DFT results

ωB97M-V/C-PCM//B3LYP-D4 run on HF/AcOH-induced Ge–Si scission in Ge(SiH3)(OH)2-SiH3 (a cluster mimicking SiGe) in aqueous medium, 1 M pre-complexed etchant, +3 explicit H2O, associative route (remark: this method missed its lab check; ωB97M-V's barriers for Ge and SiGe are far above those from measured etch rates) finished: largest free energy barrier at 25 °C measured from the reactants or any preceding minimum = 154.0 kJ/mol, base-10 logarithm of the per-bond Eyring rate in s⁻¹ at 25 °C and a pre-associated etchant concentration of 1 mol L⁻¹ = -14.2
transition-state theory on rev-vdW-DF2//r2SCAN+rVV10 run on a-Si3N4 with 4.3 NH2/nm² and 4.3 NH/nm², WOCl4 adsorbed, lateral cell area 1.16 nm², under 10 Pa of gas (remark: not checked against measurements; includes a surface proton's move; one patch of a glass that a learned potential made; the slab has a lower form) finished: log10 of the fractional coverage of physisorbed or chemisorbed intact molecules in equilibrium with the gas at 250 °C, not counting reactions = 0.0
ωB97M-V/SMD//B3LYP-D4 with no outer waters run on [Y(H2PO4)(H2O)7]2+ cation in aqueous media, square antiprismatic, singlet, ligand bound by 1 phosphoryl O, protonated at phosphoryl O ×2; ligand, in any protonation state: phosphate finished: Wiberg bond order from Y to the ligand's phosphoryl O = 0.44, Y–Ow Wiberg bond index (min) = 0.30, largest Y–O(water) Wiberg bond index = 0.32
HSE run on SiO2 on 4H-SiC(11-20), C atom (bonded to 4 Si at 1.75 to 1.93 Å; 1.7 Å from the defect's centre; 2.3 Å into the 4H-SiC from the interface) at a Si dangling bond (backed by three C) (charge +1; 1.1 Å into the 4H-SiC from the interface) in a stack (remark: one small model of the interface) finished: q_C (IAO, ground state) = -1.08 e
r2SCAN ΔSCF on r2SCAN+rVV10 geometries run on hydroxylated (-111) surface of monoclinic ZrO2 with 4.5 bridging OH groups per nm², surface Zr atom (bonded to 6 O; 1.3 Å below the adsorbate-free surface's top heavy atom) beside reacted Cl2 (split into Cl (on Zr) and ClHO (with OH from the slab, on Zr)), surface concentration Γ = 0.75 nm⁻² (remark: its lab check passed, but had no case like this; other products may be lower; less sure for a transition metal in a compound) finished: ΔBE(Zr 3d5/2) vs. the substrate peak = 0.38 eV, Zr 3d5/2 core-level shift excluding final-state screening, relative to the same line of the substrate = 0.29 eV, relaxation contribution to the Zr 3d5/2 chemical shift with respect to the substrate peak = 0.09 eV
r2SCAN-D4/SMD//B3LYP-D4 run on NH4⁺-assisted Zr–O cleavage by aqueous HF2⁻ in the Zr(OH)3-OZr(OH)3 model of ZrO2, explicit solvation by 3 extra waters, 1 molar etchant in preassociated form, bond from metal to entering group formed first (remark: this method missed its lab check; includes the metal's uptake of water; the metal may hold too few waters; forms with a further bridge, which can be much lower, were left out) finished: G_rel of the product complex (25 °C, reference: infinitely separated reactants) = -99.1 kJ/mol
HSE06-D3(BJ)//r2SCAN+rVV10 run on H-covered Si(001)-2×1, with one P atom just under the site, reaction Si3H8(g) + H* → SiH3* + Si2H6(g) (exchange with a surface group; the molecule's Si atom gives one of its own H atoms to the leaving group, and takes the surface's) at a surface Si atom, in-plane supercell area 2.36 nm² (remark: not checked against measurements; its electronic state is in doubt; other bonds change too) finished: E(separated products) − E(separated reactants) = -0.30 eV, E(adsorbed products) − E(separated reactants), before desorption = -0.75 eV, desorption energy E_des (gaseous product) = 0.45 eV
r²SCAN run on monoclinic hafnium(IV) oxide, N-for-O substitution, O sublattice position coordinated by 4 Hf atoms, mean separation 2.20 Å, total spin magnetization 1 μB (charge state 0), 0 μB (charge state -1), metastable state of the 0 defect (remark: one charge is never the lowest (negative U); such barriers missed their lab check, and real ones can be far lower) finished: classical activation energy for electron capture at charge 0, from the CC diagram = 1.41 eV